In experiments on AgGaS2 (I-42d), the band gap is 2.7 eV. Calculations on chalcopyrite AgGaS2 in I-42d (on the r2SCAN structure) with LAK yield a calculated band gap of 2.00 eV.